DFT results

Task: estimate the rev-vdW-DF2 result for the Al/Ru-terminated RuAl(110) surface with adsorbed CpAl(N(CH$_3$)$_2$)2 (remark: an adsorbate's ring lies on the surface, and has nearly left its metal).
Answer: Al-C bond length of the adsorbed species 2.05 Å and longest intra-adsorbate C-C bond length 1.53 Å